We ran r²SCAN-D4//ωB97X-D3(BJ) on the gas-phase ion-pair formation e⁻ + Ru(C6H6)(chd) → Ru(chd)⁻ + C6H6⁺ + e⁻ (chd: 1,3-cyclohexadiene) (remark: not checked against measurements) and found that its thermochemical threshold E_th(0 K) is 11.64 eV.

We ran ωB97M-V//r²SCAN+rVV10 on TiCl₄ on clean monoclinic ZrO₂(001) (adsorbed as the whole molecule, 0.93 per square nanometre) (remark: not checked against measurements; the surface is metastable, as it has a lower form; at best metastable, as a reacted form is lower in r2SCAN+rVV10) and found that its adsorption energy, negative when adsorption is favourable is -3.26 eV.